Simulation summary

1. In3Se2S (C2/m), neutral Se-on-S antisite, 36-atom cell, from the pure elements: rev-vdW-DF2 (remark: doubtful: it includes the strain energy of another functional's geometry) formation energy 0.3 eV
2. CuAuSn (I4/mmm), Ga substituting for Au, 1 in 10: r²SCAN D(E) averaged from about 0.4 eV below to about 0.4 eV above E_F 0.298 states/eV per atom
3. ZrW2O8 (P-3m1), sheet, 2 layers: SevenNet-l3i5+D3(BJ) (machine-learned potential) cleavage energy E_cl 0.5 J m-2
4. tetragonal Ti5Se4 (I4/m), La dopant on a Ti site (7-fold site), 10% La: GGA-PBEsol D(E) averaged from about 0.4 eV below to about 0.4 eV above E_F 0.793 states/eV per atom
5. monoclinic iron(II) diphosphate (Fe2P2O7) (C2/m), (010) face, 8.0 Å film: PET-OMat-S (machine-learned potential) surface energy per unit area 0.7 J m-2
6. trigonal In3GaP3As (P3m1), neutral vacancy on the As sublattice, 32-atom cell, from the pure elements: MS0 (remark: doubtful: it includes the strain energy of another functional's geometry) formation energy 2.3 eV
7. orthorhombic MnRh6Pt (Pmmm), neutral interstitial H atom, 32-atom cell, from the pure elements: PET-OMat-S (machine-learned potential) formation energy 0.1 eV
8. LiCN4H2O (P-1), sheet, 2 layers: r2SCAN+D4 E_vac − E_CBM 1.4 eV
9. tetragonal CsSrBi (P4/nmm): HSE06 calculated band gap 1.3 eV
10. ZrMnPt2, (100)-cut slab, about 8 Å thick: r²SCAN net spin moment 1.1 Bohr magnetons per atom
11. monoclinic MoRu (C2): PET-OMat-S (machine-learned potential) average volume per atom 15 Å³ per atom
12. HfTiS2Se2 (P2/m), sheet, 2 layers: LDA vacuum work function 5.8 eV
13. NbCo2 (P63/mmc), (10-10) surface, 12.2 Å film: GGA-PBEsol mean distance to the closest neighbouring atom 2.433 Å, film thickness t from the outermost nuclear positions 10.92 Å, min. internuclear distance 2.238 Å
14. tetragonal LaCo2P2 (100) (P4/nmm), 8.0 Å film: SOGGA (remark: doubtful) net spin moment 0.0 Bohr magnetons per atom
15. monoclinic SrAuSbSe3 (P21/m), Na dopant on a Sr site, 1 in 4: OFR2 D(E) averaged from about 0.4 eV below to about 0.4 eV above E_F 0.155 states/eV per atom
16. monoclinic TiMo2S6 (Cm), 2D form, 1 layer: MS-PBEl E_vac − E_CBM 5.9 eV
17. Hg2Zn3Se5 (Imm2): HISS calculated band gap 1.5 eV
18. Zr3GaN (Cmcm): GGA-PBEsol average volume per atom 17 Å³ per atom
19. U2Co2In (P4/mbm), Y substituting for U, 1 in 12: r²SCAN D(E) averaged from about 0.4 eV below to about 0.4 eV above E_F 1.496 states/eV per atom
20. tetragonal InGaWO6 (P-421m): r²SCAN formation energy from the elements -2.1 eV atom⁻¹
21. Ba2SrPd (Immm), (010) surface, 9.1 Å film: r²SCAN surface energy per unit area 0.4 J m-2
22. orthorhombic Pd5Te (Cmmm), neutral vacancy on the Te sublattice, 36-atom cell: HSE06 D(E) averaged from about 0.4 eV below to about 0.4 eV above E_F 0.580 states/eV per atom
23. tetragonal Ti5Ru4Rh (110) (P4/mmm), 6.5 Å film: optB88-vdW vacuum work function 4.3 eV
24. monoclinic Cs2BaCd2O4 (010) (C2/m), 7.9 Å film: GGA-PBEsol ionization potential 3.7 eV